First-principles data

We ran r2SCAN+rVV10 on PtSnS4 (#10) and found that its mean energy of the filled sulfur 3p states measured from the valence band edge is -2.88 eV.
When Rb2Sn2SeS2 (#12) is calculated with r2SCAN+rVV10, the mean energy of the filled selenium 4p states measured from the valence band edge is -2.40 eV, the sulfur 3p occupation number per atom is 4.9 and the mean energy of the filled sulfur 3p states measured from the valence band edge is -2.99 eV.
We ran r2SCAN+rVV10 on BaSnTe2 (#14) and found that its mean energy of the filled tellurium 5s states measured from the valence band edge is -10.28 eV, its tellurium 5p occupation number per atom is 4.8 and its mean energy of the filled tellurium 5p states measured from the valence band edge is -1.64 eV.
When CaLaAsS (#160) is calculated with r2SCAN+rVV10, the mean energy of the filled arsenic 4p states measured from the valence band edge is -0.93 eV, the sulfur 3p occupation number per atom is 5.0 and the mean energy of the filled sulfur 3p states measured from the valence band edge is -2.85 eV.
When SrGdAgSe2S (#63) is calculated with r2SCAN+rVV10, the mean energy of the filled selenium 4p states measured from the valence band edge is -2.02 eV, the sulfur 3p occupation number per atom is 5.0 and the mean energy of the filled sulfur 3p states measured from the valence band edge is -2.83 eV.
We ran r2SCAN+U+rVV10 on RbTlMnCl4 (#11) and found that its mean energy of the filled manganese 3d states measured from the valence band edge is -2.38 eV, its chlorine 3p occupation number per atom is 5.6 and its mean energy of the filled chlorine 3p states measured from the valence band edge is -1.82 eV.
We ran DFT (r2SCAN) on CsCoHfS3 (#11) and found that its mean energy of the filled sulfur 3p states measured from the valence band edge is -3.77 eV.
When CsCeSnSe3 (P21/m) is calculated with r2SCAN+rVV10, the mean energy of the filled tin 5s states measured from the valence band edge is -6.90 eV, the tin 5p occupation number per atom is 2.0, the selenium 4p occupation number per atom is 4.7 and the mean energy of the filled selenium 4p states measured from the valence band edge is -2.87 eV.
We ran r2SCAN+rVV10 on RbNpSnTe3 (#11) and found that its mean energy of the filled tin 5s states measured from the valence band edge is -6.85 eV, its tin 5p occupation number per atom is 2.2, its tellurium 5s occupation number per atom is 1.7, its mean energy of the filled tellurium 5s states measured from the valence band edge is -10.98 eV, its tellurium 5p occupation number per atom is 4.5 and its mean energy of the filled tellurium 5p states measured from the valence band edge is -2.42 eV.
We ran r2SCAN+rVV10 on BaTeS3 (#62) and found that its mean energy of the filled sulfur 3p states measured from the valence band edge is -1.95 eV.
When TlMnFeCl6 (#149) is calculated with r2SCAN+U+rVV10, the mean energy of the filled iron 3d states measured from the valence band edge is -6.68 eV, the chlorine 3p occupation number per atom is 5.5 and the mean energy of the filled chlorine 3p states measured from the valence band edge is -2.61 eV.
When FrCdCmSe3 (Cmcm) is calculated with r2SCAN+rVV10, the mean energy of the filled selenium 4p states measured from the valence band edge is -1.58 eV.